Computed values

formula  system  method  remark  equilibrium charge state for E_F = E_VBM of a-InGaZnO4 [e]  q(E_F = E_CBM), a-InGaZnO4 [e]
nitrogen substituting for oxygen near the interface of amorphous Al2O3 on amorphous InGaZnO4  0.6 Å into the amorphous InGaZnO4 from interface 2, at a site bonded to 1 Al + 1 Ga + 1 In  TASK  one site in one model; shallow levels aren't counted; includes a wider rearrangement of the stack; a more oxidized form may be more stable; its depth differs with its charge  5  -1